DFT-HSE06 gives TiV3 (Cmcm) (remark: doubtful: it includes the strain energy of another functional's geometry) a formation energy per atom of 0.07 eV atom⁻¹.
optB86b-vdW gives HfZrO2 (P321) (remark: doubtful: it includes the strain energy of another functional's geometry) a formation energy per atom of -2.88 eV atom⁻¹.
DFT-PBEsol predicts that the (110) surface of Pt5Cu (C2/m) (8.0 Å film) has a surface energy σ of 2.20 J/m^2.
DFT-r2SCAN gives Fe2Co3Pt4 (C2/m) a formation energy per atom of -0.23 eV atom⁻¹.
SevenNet-0 (machine-learned potential) gives Zn substituting for Pt (5-fold site) in CaPt2GaSi (Cmme) (1 in 12) a ΔE_sub of 1.54 eV.
mBEEF predicts that the (11-20) surface of Li6AsSb (P-6m2) (4.5 Å film) (remark: doubtful: it includes the strain energy of another functional's geometry) has a surface energy σ of 0.47 J/m^2.
r2SCAN+D3(BJ) gives HfTaS2Se2 (Cm) a lattice parameter a of 13.58 angstrom, a unit cell dimension b of 3.536 angstrom, a c-axis lattice parameter of 6.159 angstrom, a ρ_calc of 7.309 g/cm^3, an average nearest-neighbor distance ⟨dNN⟩ of 2.525 angstrom and a β (conventional cell) of 116.7 degrees.
BEEF-vdW predicts that Pb(Ta) in Ta4N5 (I4/m) (1 in 16) has a density of states within about 0.4 eV of the Fermi energy of 0.210 states/eV per atom.
DFT-r2SCAN gives a neutral Hf vacancy in La2HfO5 (Cmcm) (48-atom cell) a mean radial displacement of the defect's first coordination shell (positive outward) of 0.286 angstrom and a greatest distance moved by any host atom of 0.446 angstrom.
PBEsol+SOC predicts that a film, in (001) orientation, of Nb2Cu (about 9 Å thick, with Cr for the outermost Nb) has a WF of 3.95 eV.
DFT-PBEsol gives SrAgBi (R-3m) a lattice parameter a of 5.019 angstrom, a c-axis lattice parameter of 24.04 angstrom, a ρ_calc of 7.684 g/cm^3, an average nearest-neighbor distance ⟨dNN⟩ of 3.123 angstrom and a smallest interatomic separation of 3.034 angstrom.
DFT-HSE06 gives the HfTa5W6(001) surface (Immm) (6.8 Å film) (remark: doubtful: it includes the strain energy of another functional's geometry) a surface energy σ of 3.25 J/m^2.
SCAN+rVV10 gives Ta(Hf) (13-fold site) in Hf3Pd4Ge2Si2 (C2/m) (1 in 9) a density of states within about 0.4 eV of the Fermi energy of 0.349 states/eV per atom.
DFT-PBEsol gives Au7In2Ga2 (C2/m) (remark: doubtful) a lattice parameter a of 12.03 angstrom.
DFT-r2SCAN predicts that a film, in (0001) orientation, of Ta5Mo2 (about 13 Å thick ({111} on the underlying cubic axes), with V for the outermost Ta) (remark: doubtful) has a WF of 3.72 eV.
DFT-PBEsol predicts that PtCu2Al (C2/m) has an atomic volume of 13.0 Å^3/atom.